First-principles data

Compound  Space group  Case  Method  Remark  Result  experimental value
Ga2SSe2  I4_1md, #109  -  DFT-HSE06  -  formation energy -0.71 eV/atom  -
HfO3Zn  R3c, #161  -  DFT-r2SCAN  -  hole mass (harmonic mean over directions) 2.885 m_e  -
YLuNb2O8  P-1  2 + 2 superlattice  DFT-r2SCAN  -  formation energy -3.50 eV/atom  -
PtGe2  Fm-3m  -  DFT-HSE06  -  calculated band gap 0.00 eV  PtGe2 (Pnnm): band gap 0 eV (metallic, no gap)
F2RbTl  Pmma, #51  4:4 superlattice  rev-vdW-DF2  -  volume 22.8 Å³/atom  -
FeNi4Pd  P-3m1, #164  2:2 superlattice  EAM (force field)  -  volume 11.8 Å³/atom  -
Ru2Si  Pnma, #62  -  r²SCAN+D3(BJ)  -  density of states within about 0.4 eV of the Fermi level 0.732 states/eV per atom  -
Co2CuPtNi2Si6  Pm  1 + 1 superlattice  v2-sregTM  -  density of states within about 0.4 eV of the Fermi level 0.462 states/eV per atom  -
MnS2  P-3m1  -  DFT-r2SCAN  -  largest spin moment on one atom 3.098 μB  MnS2 (pyrite, Pa-3): ordered moment 5 μB (for Mn)
AlCoMnRh  F-43m, #216  -  DFT-PBEsol  -  shear modulus (Hill average) 105.2 GPa; Young's modulus (Hill average) 270.6 GPa; elastic constant C11 302.2 GPa; elastic constant C12 165.5 GPa; elastic constant C44 140.5 GPa; highest zone-centre vibration of the computed cell 329.6 cm⁻¹  -
AuCuGa2La  I-4m2, #119  -  DFT-r2SCAN  -  formation energy -0.60 eV/atom  -
MgCdC3  P2/m  1 + 1 superlattice  DFT-PBEsol  -  median energy of the optical transitions 3.499 eV  -
GaInPt2Si2  P2_1/m, #11  2:2 superlattice  SevenNet-l3i5 (machine-learned potential)  -  volume 18.2 Å³/atom  -
WRu3Al2  Cmmm  -  DFT-PBEsol  -  volume 13.8 Å³/atom  -
wurtzite MgSe  P6_3mc, #186  -  DFT-HSE06  -  electron effective mass 0.21 m_e  -
BCuSSe  P-4, #81  2:2 superlattice  DFT-PBEsol  -  electron effective mass 0.48 m_e  -
COTi2  P4/mmm, #123  -  DFT-HSE06  -  calculated band gap 0.00 eV  -
La2S3  P2_1/m, #11  -  DFT-PBEsol  -  onset of strong absorption (10 per μm) 2.574 eV; reflectance at 589 nm 27.50 %; refractive index at 589 nm 3.194; extinction coefficient at 589 nm 0.178; refractive index at 193 nm 2.080; extinction coefficient at 193 nm 2.018  La2S3 (γ, Th3P4-defect structure, I-43d): refractive index 2.8 (at 550 nm)
Ce2IrPtSi2  Imm2, #44  1:1 superlattice  HSE12s  -  density of states within about 0.4 eV of the Fermi level 0.715 states/eV per atom  -
wurtzite MgS  P63mc  -  DFT-PBEsol  -  elastic constant C33 77.52 GPa; elastic constant C44 17.66 GPa; Poisson's ratio (Hill average) 0.362; longitudinal speed of sound in a polycrystal 6.276 km/s; transverse speed of sound in a polycrystal 2.922 km/s; elastic Debye temperature 346.9 K  -
CeN2Sr  R-3m, #166  -  DFT-r2SCAN  -  formation energy -1.45 eV/atom  -
GeSeSnTe  R3m, #160  -  revTPSS  -  volume 27.0 Å³/atom  -
Fe6ScAlN  P4mm  1 + 1 superlattice  DFT-r2SCAN  doubtful: it includes the strain energy of another functional's geometry  formation energy -0.04 eV/atom  -
AuSiSr  P-6m2, #187  -  DFT-r2SCAN  -  lattice constant a 4.282 Å; lattice constant c 4.639 Å; density 7.050 g/cm³; mean distance to the nearest neighbour 2.778 Å; mean distance from Sr to its 12 nearest neighbours 3.390 Å  -